Cr$_{3}$W$_{3}$B$_{8}$ (P-1) | GGA-PBEsol | enthalpy of formation -0.4 eV/atom
Ti$_{2}$Nb$_{2}$GaC$_{3}$ (P6$_{3}$/mmc) | PET-OMat-S (machine-learned potential) | enthalpy of formation -0.7 eV/atom
ScCuOS (P4/nmm) | r²SCAN (remark: doubtful: it includes the strain energy of another functional's geometry) | enthalpy of formation -2.1 eV/atom
Sc6Sn2O (Fm-3m) | HSE (remark: doubtful: it includes the strain energy of another functional's geometry) | enthalpy of formation -1.0 eV/atom
KOsOBr$_{4}$ (C2/m) | HSE06+D3(BJ) (remark: doubtful: it includes the strain energy of another functional's geometry) | enthalpy of formation -1.0 eV/atom
Ce$_{2}$N$_{2}$Se (P-3m1) | GGA-PBEsol | enthalpy of formation -1.7 eV/atom
La$_{3}$CoAl$_{3}$Sn$_{2}$ (P-62m) | DFT-LDA (remark: doubtful: it includes the strain energy of another functional's geometry) | enthalpy of formation -0.6 eV/atom
Pd$_{4}$Si (P4/nbm) | PET-OMAD-S (machine-learned potential) | enthalpy of formation -0.5 eV/atom